hexagonal Hf$_{5}$Sc in P$\bar{6}$2m, no. 189 by DFT-PBEsol => electronic DOS in a window of about ±0.2 eV centered on the Fermi energy 0.653 states/eV per atom, ħω_p (directional average) 3.345 eV, ħω_p,ab 3.538 eV, c-axis Drude plasma frequency 2.922 eV, (ρλ)_avg over directions 17.89 10⁻¹⁶ Ω m², resistivity–mean free path product in the basal plane 17.09 10⁻¹⁶ Ω m²
trigonal Zn$_{7}$CaO$_{8}$ in P3m1, no. 156 by AM05 => theoretical energy gap 1.1 eV
cubic GaPdZrLi in F$\bar{4}$3m, no. 216 by PET-OMAD-S+D3(BJ) (machine-learned potential) (remark: without LO-TO splitting) => highest phonon wavenumber at q = 0 (without LO–TO splitting) 410 cm⁻¹
Al3GaTe2SeS in Cm by r2SCAN+D3(BJ) (remark: doubtful) => electron band mass 0.39 m_0
LiCa2AsO in P4/mmm by DFT-HSE06 => theoretical E$_{g}$^dir 1.131 eV
orthorhombic OsOBr$_{2}$ in Immm, no. 71 by vdW-DF-cx => volume per atom 20 A^3/atom
orthorhombic Ti$_{3}$N$_{2}$O$_{3}$ in Cmcm, no. 63 by DFT-r2SCAN => lowest q = 0 optical phonon frequency ν$_{opt}$ (minus sign if imaginary) 128.0 cm⁻¹, average high-frequency dielectric constant 7.724, long-wavelength index of refraction (isotropic average) 2.779
Sr2Ag6AlGa3 in P-6m2 by DFT-PBEsol (remark: without LO-TO splitting) => highest phonon wavenumber at q = 0 (without LO–TO splitting) 278 cm⁻¹
tetragonal ordered MgS$_{0.8}$Te$_{0.2}$ in I$\bar{4}$m2, no. 119, +2% biaxial strain in the (001) plane, other dimensions held by r2SCAN+D3(BJ)-ATM => theoretical energy gap 2.3 eV
cubic Rh$_{3}$ZrB in Pm$\bar{3}$m, no. 221 by optB88-vdW => lowest q = 0 optical phonon frequency ν$_{opt}$ (minus sign if imaginary) 108.2 cm⁻¹
rhombohedral Zn$_{2}$HgCdSe$_{4}$ in R3m, no. 160 by DFT-PBEsol (remark: without LO-TO splitting) => highest phonon wavenumber at q = 0 (without LO–TO splitting) 222 cm⁻¹
rhombohedral Al$_{3}$In$_{2}$P$_{4}$Sb in R3m, no. 160, +2% biaxial strain in the (11-20) plane by DFT-r2SCAN => lowest q = 0 optical phonon frequency ν$_{opt}$ (minus sign if imaginary) 44.13 cm⁻¹
Ba2ZrTaO6 in Fm-3m by DFT-PBEsol => electronic DOS in a window of about ±0.2 eV centered on the Fermi energy 0.190 states/eV per atom, G$_{Hill}$ 91.74 GPa, aggregate Young's modulus Y (VRH) 234.8 GPa, C$_{11}$ 348.1 GPa, C$_{12}$ 91.98 GPa, C$_{44}$ 73.20 GPa
Al2Ga2N3P in Cm by DFT-r2SCAN => mean interatomic distance between gallium and its 4 nearest neighbouring atoms 2.074 Å, mean interatomic distance between aluminum and its 4 nearest neighbouring atoms 2.005 Å
MgYScPt2 in I-4m2 by DFT-PBEsol => electronic DOS in a window of about ±0.2 eV centered on the Fermi energy 0.695 states/eV per atom
cubic AlIrHfCa in F$\bar{4}$3m, no. 216 by DFT-PBEsol (remark: doubtful: two programs disagree under PBEsol) => hole eff. mass (directional harmonic avg.) 0.631 m_0